When the Σ19 (532)[-111] symmetric tilt grain boundary in diamond-cubic Si is calculated with DFT (PBEsol) (remark: from thin grains and few k-points, so it can be tenths of an eV off), the energy of the highest occupied state relative to the bulk valence-band top is -0.11 eV and the lowest empty level referenced to the bulk CBM is 0.19 eV.